Computed values

* Zn3CTe (space group Pmmm, #47): r2SCAN+D3(BJ) electronic density of states near the Fermi level (within about 0.2 eV) 0.199 states/eV per atom
* rock-salt titanium nitride (space group Fm-3m, #225): PBE electronic density of states near the Fermi level (within about 0.2 eV) 0.429 states/eV per atom, average Fermi velocity 6.953 10⁵ m/s
* westerveldite (iron arsenide), (010)-plane biaxial strain: +2.4%, cell clamped out of plane: WC (remark: doubtful) electronic density of states near the Fermi level (within about 0.2 eV) 0.289 states/eV per atom
* GeBiInTe4 (space group I-4m2, #119), external pressure of 8 GPa: PBE (remark: doubtful) electronic density of states near the Fermi level (within about 0.2 eV) 0.257 states/eV per atom
* HfZrSnTe6 (space group P3m1): LAK electronic density of states near the Fermi level (within about 0.2 eV) 0.188 states/eV per atom
* α-calcium, external pressure of 1 GPa: LDA electronic density of states near the Fermi level (within about 0.2 eV) 1.146 states/eV per atom, average Fermi velocity 3.118 10⁵ m/s, free-carrier plasma energy averaged over all directions 2.979 eV, direction-averaged ρλ 15.81 10⁻¹⁶ Ω m²
* TaSi3Ge4 (space group P-4m2, #115): GFN1-xTB (tight binding) electronic density of states near the Fermi level (within about 0.2 eV) 0.881 states/eV per atom, isotropic shear modulus μ (Hill approximation) 11.05 GPa, VRH Young's modulus 31.64 GPa, C11 98.02 GPa, C12 51.41 GPa, C13 75.13 GPa
* Ag2NiSn intermetallic (space group F-43m, #216), constrained to the Cu2NiSn lattice: r2SCAN electronic density of states near the Fermi level (within about 0.2 eV) 0.306 states/eV per atom, average Fermi velocity 10.61 10⁵ m/s, maximum local spin moment 0.000 Bohr magnetons
* fluorite-type purple plague: revPBE+D3(BJ) electronic density of states near the Fermi level (within about 0.2 eV) 0.298 states/eV per atom, average Fermi velocity 10.88 10⁵ m/s
* Hf2RuNiSi2 (space group R-3m): PBEsol (remark: doubtful) electronic density of states near the Fermi level (within about 0.2 eV) 0.275 states/eV per atom
* barium titanium ruthenium oxide (Ba2TiRuO6) (space group P4/mmm, #123): PBE electronic density of states near the Fermi level (within about 0.2 eV) 0.448 states/eV per atom
* titanium tantalum carbide (TiTaC) (space group R3m, #160): MS2 electronic density of states near the Fermi level (within about 0.2 eV) 0.650 states/eV per atom, average Fermi velocity 3.714 10⁵ m/s
* WPF (space group P-6m2, #187): rev-vdW-DF2 electronic density of states near the Fermi level (within about 0.2 eV) 0.928 states/eV per atom
* Fe2Co3Mn3 intermetallic (space group R-3m, #166): PW91 electronic density of states near the Fermi level (within about 0.2 eV) 1.247 states/eV per atom, spin polarisation of the electronic states near the Fermi level 30.76 %, maximum local spin moment 2.547 Bohr magnetons
* Al2NP (space group P-4m2), on the lattice of Ga2NP: PBEsol (remark: doubtful) electronic density of states near the Fermi level (within about 0.2 eV) 0.092 states/eV per atom
* alpha-manganese(II) sulfide, constrained to the MnSe lattice: PBEsol electronic density of states near the Fermi level (within about 0.2 eV) 0.525 states/eV per atom, average Fermi velocity 5.455 10⁵ m/s, spin polarisation of the electronic states near the Fermi level -4.69 %, maximum local spin moment 4.098 Bohr magnetons [experimental value: unstrained MnS (α, Fm-3m): ordered moment 5 μB (for Mn, low temperature, neutron diffraction)]